{"formula": "Zr3TaC2N2", "sg": "R-3m", "xc": "r2SCAN+SOC", "density of states within about 0.4 eV of the Fermi level [states/eV per atom]": 0.290}
{"formula": "Zr3In2Al intermetallic", "sg": "P4/mmm", "xc": "TASK", "density of states within about 0.4 eV of the Fermi level [states/eV per atom]": 0.545}
{"formula": "2H Cu3Al martensite", "case": "point defect Na_Al, dopant: Na, 12.5%", "xc": "SCAN+rVV10", "density of states within about 0.4 eV of the Fermi level [states/eV per atom]": 0.291}
{"formula": "Y3Al2 intermetallic", "sg": "P4/mbm", "case": "point defect Vac_Al×, 30 atoms per supercell", "xc": "BEEF-vdW", "density of states within about 0.4 eV of the Fermi level [states/eV per atom]": 1.248}
{"formula": "Ta2W3Mo2 intermetallic", "sg": "C2/m", "xc": "r²SCAN", "density of states within about 0.4 eV of the Fermi level [states/eV per atom]": 0.463}
{"formula": "SnIn2GeP4", "sg": "Fmm2", "xc": "SOGGA", "density of states within about 0.4 eV of the Fermi level [states/eV per atom]": 0.174}
{"formula": "PdAuO2", "sg": "P63/mmc", "case": "neutral Au-on-Pd antisite, 32-atom cell", "xc": "rev-vdW-DF2", "density of states within about 0.4 eV of the Fermi level [states/eV per atom]": 0.551}
{"formula": "Al8C3N4", "sg": "R-3m", "xc": "optB86b-vdW", "density of states within about 0.4 eV of the Fermi level [states/eV per atom]": 0.091}
{"formula": "PdIn2", "sg": "I4/mcm", "xc": "GAM", "density of states within about 0.4 eV of the Fermi level [states/eV per atom]": 0.413}
{"formula": "TaSn2SSe5", "sg": "P3m1", "xc": "optB88-vdW", "density of states within about 0.4 eV of the Fermi level [states/eV per atom]": 0.248}
{"formula": "WTiMo2S8 (tungsten titanium molybdenum sulfide)", "sg": "P3m1", "xc": "HSEsol+SOC", "density of states within about 0.4 eV of the Fermi level [states/eV per atom]": 0.097}
{"formula": "ordered Ag3In0.25Al0.75", "sg": "P4/mmm", "case": "point defect Vac_Ag× (site 2 of 5), 32 atoms per supercell", "xc": "r2SCAN+D4+SOC", "remark": "doubtful", "density of states within about 0.4 eV of the Fermi level [states/eV per atom]": 0.318}